Simulation summary

a-Ga$_{2}$O$_{3}$, Ga atom (neighbours O at 1.84, 1.92, 1.97 and 2.02 Å; H at 1.71 Å; nearest metal Ga at 2.87 Å; 1.7 Å from the defect) at an O vacancy holding one H (charge +1; as H on metal; the missing O was bonded to 3 Ga; nearest metals Ga at 1.7 Å, Ga at 1.9 Å, Ga at 2.5 Å, Ga at 3.1 Å and Ga at 3.5 Å)
functional: r²SCAN
remark: not checked against measurements; a learned potential made the glass; without the cell's charged background, about 0.2 eV higher per unit of positive charge; with the core hole its sign may differ
Ga 1s binding energy shift without final-state effects, relative to the Ga average in the defect-free film: 0.74 eV
change in the atom's initial-state Ga 1s binding energy on introducing the defect: 0.66 eV

InGaZnO$_{4}$ quenched into the amorphous state at 270 K ps⁻¹, Ga atom (bonded to 4 O; 2.61 Å from the defect) at interstitial H (charge -1; as H on metal; nearest metals Zn at 1.6 Å, Ga at 2.4 Å, Ga at 2.6 Å, Zn at 3.3 Å and Zn at 3.4 Å)
functional: r²SCAN
remark: not checked against measurements; a learned potential made the glass; usually not the lowest form at this charge; includes a lasting rearrangement of the glass; without the cell's charged background, about 0.2 eV higher per unit of positive charge; with the core hole its sign may differ
Ga 1s binding energy shift without final-state effects, relative to the Ga average in the defect-free film: 0.03 eV
change in the atom's initial-state Ga 1s binding energy on introducing the defect: -0.13 eV

amorphous multicomponent oxide with In, Ga and Zn cations in a mole ratio of 1:2:1, Ga atom (bonded to 4 O; 2.78 Å from the defect) at interstitial H (charge +1; as a hydroxyl; nearest metals Ga at 2.4 Å, Zn at 2.7 Å, In at 2.7 Å, Ga at 2.8 Å and In at 3.0 Å)
functional: r²SCAN
remark: not checked against measurements; a learned potential made the glass; without the cell's charged background, about 0.2 eV higher per unit of positive charge; with the core hole its sign may differ
Ga 1s binding energy shift without final-state effects, relative to the Ga average in the defect-free film: 0.09 eV
change in the atom's initial-state Ga 1s binding energy on introducing the defect: 0.18 eV

amorphous multicomponent oxide with In, Ga and Zn cations in a mole ratio of 1:3:2, Ga atom (bonded to 4 O; 3.03 Å from the defect) at an O vacancy holding one H (charge -1; as H on metal; the missing O was bonded to 2 In and 1 Ga; nearest metals Ga at 1.8 Å, In at 1.8 Å, In at 2.0 Å, Ga at 3.2 Å and Ga at 3.2 Å)
functional: r²SCAN
remark: not checked against measurements; a learned potential made the glass; it may ionize in a larger cell; metals trap two of the electrons, and in HSE06 such forms are almost never as stable as charge +1; without the cell's charged background, about 0.2 eV higher per unit of positive charge; with the core hole its sign may differ
Ga 1s binding energy shift without final-state effects, relative to the Ga average in the defect-free film: 0.03 eV
change in the atom's initial-state Ga 1s binding energy on introducing the defect: -0.06 eV

amorphous multicomponent oxide with In, Ga and Zn cations in a mole ratio of 2:3:1, Ga atom (bonded to 4 O; to 5 O without the defect; 2.44 Å from the defect) at an O vacancy holding one H (charge +1; as H on metal; the missing O was bonded to 1 In and 2 Ga; nearest metals Ga at 2.0 Å, In at 2.0 Å, Ga at 2.4 Å, Ga at 3.5 Å and Zn at 3.5 Å)
functional: r²SCAN
remark: not checked against measurements; a learned potential made the glass; without the cell's charged background, about 0.2 eV higher per unit of positive charge; with the core hole its sign may differ
Ga 1s binding energy shift without final-state effects, relative to the Ga average in the defect-free film: -0.18 eV
change in the atom's initial-state Ga 1s binding energy on introducing the defect: 0.27 eV

amorphous multicomponent oxide with In, Ga and Zn cations in a mole ratio of 5:1:6, Ga atom (bonded to 4 O; 3.71 Å from the defect) at an O vacancy (charge +2; the missing O was bonded to 2 In and 2 Zn; nearest metals In at 2.2 Å, Zn at 2.2 Å, Zn at 2.2 Å, In at 2.3 Å and Zn at 3.6 Å)
functional: r²SCAN
remark: not checked against measurements; a learned potential made the glass; includes a lasting rearrangement of the glass; without the cell's charged background, about 0.2 eV higher per unit of positive charge; with the core hole its sign may differ
Ga 1s binding energy shift without final-state effects, relative to the Ga average in the defect-free film: -0.09 eV
change in the atom's initial-state Ga 1s binding energy on introducing the defect: 0.01 eV

amorphous multicomponent oxide with In, Ga and Zn cations in a mole ratio of 4:2:3, Ga atom (bonded to 5 O; 3.75 Å from the defect) at an O vacancy (charge +2; the missing O was bonded to 1 In, 1 Ga and 1 Zn; nearest metals Zn at 2.0 Å, Ga at 2.5 Å, In at 2.5 Å, Zn at 3.2 Å and Ga at 3.6 Å)
functional: r²SCAN
remark: not checked against measurements; a learned potential made the glass; without the cell's charged background, about 0.2 eV higher per unit of positive charge; with the core hole its sign may differ
Ga 1s binding energy shift without final-state effects, relative to the Ga average in the defect-free film: 0.20 eV
change in the atom's initial-state Ga 1s binding energy on introducing the defect: 0.20 eV

amorphous multicomponent oxide with In, Ga and Zn cations in a mole ratio of 2:1:1, Ga atom (bonded to 4 O; 3.32 Å from the defect) at an O vacancy (charge 0; the missing O was bonded to 3 In and 1 Zn; nearest metals In at 1.8 Å, In at 2.0 Å, Zn at 2.1 Å, In at 2.6 Å and Ga at 3.3 Å)
functional: r²SCAN
remark: not checked against measurements; a learned potential made the glass; with the core hole its sign may differ
Ga 1s binding energy shift without final-state effects, relative to the Ga average in the defect-free film: 0.29 eV
change in the atom's initial-state Ga 1s binding energy on introducing the defect: -0.06 eV

amorphous multicomponent oxide with In, Ga and Zn cations in a mole ratio of 1:1:2, Ga atom (bonded to 4 O; 3.88 Å from the defect) at an O vacancy (charge +2; the missing O was bonded to 1 In, 1 Ga and 2 Zn; nearest metals Zn at 1.7 Å, In at 2.3 Å, Ga at 2.5 Å, Zn at 3.1 Å and Zn at 3.3 Å)
functional: r²SCAN
remark: not checked against measurements; a learned potential made the glass; includes a lasting rearrangement of the glass; without the cell's charged background, about 0.2 eV higher per unit of positive charge; with the core hole its sign may differ
Ga 1s binding energy shift without final-state effects, relative to the Ga average in the defect-free film: 0.52 eV
change in the atom's initial-state Ga 1s binding energy on introducing the defect: 0.21 eV

amorphous In-Ga oxide (In:Ga = 1:5), Ga atom (bonded to 4 O; 3.65 Å from the defect) at interstitial H (charge +1; as a hydroxyl; nearest metals Ga at 2.4 Å, Ga at 2.6 Å, In at 2.7 Å, Ga at 2.9 Å and Ga at 3.6 Å)
functional: r²SCAN
remark: not checked against measurements; a learned potential made the glass; without the cell's charged background, about 0.2 eV higher per unit of positive charge; with the core hole its sign may differ
Ga 1s binding energy shift without final-state effects, relative to the Ga average in the defect-free film: 0.44 eV
change in the atom's initial-state Ga 1s binding energy on introducing the defect: 0.09 eV

amorphous Ga-Zn oxide (Ga:Zn = 2:1), Ga atom (bonded to 5 O; 2.72 Å from the defect) at interstitial H (charge +1; as a hydroxyl; nearest metals Ga at 2.4 Å, Zn at 2.5 Å, Zn at 2.5 Å, Ga at 2.7 Å and Ga at 2.8 Å)
functional: r²SCAN
remark: not checked against measurements; a learned potential made the glass; without the cell's charged background, about 0.2 eV higher per unit of positive charge; with the core hole its sign may differ
Ga 1s binding energy shift without final-state effects, relative to the Ga average in the defect-free film: 0.42 eV
change in the atom's initial-state Ga 1s binding energy on introducing the defect: 0.13 eV

amorphous oxide of In and Ga in the atomic ratio 1:2, Ga atom (bonded to 6 O; 3.60 Å from the defect) at interstitial H (charge +1; as a hydroxyl; nearest metals Ga at 2.4 Å, In at 2.5 Å, Ga at 2.6 Å, In at 2.7 Å and Ga at 2.8 Å)
functional: r²SCAN
remark: not checked against measurements; a learned potential made the glass; without the cell's charged background, about 0.2 eV higher per unit of positive charge; with the core hole its sign may differ
Ga 1s binding energy shift without final-state effects, relative to the Ga average in the defect-free film: -0.38 eV
change in the atom's initial-state Ga 1s binding energy on introducing the defect: 0.02 eV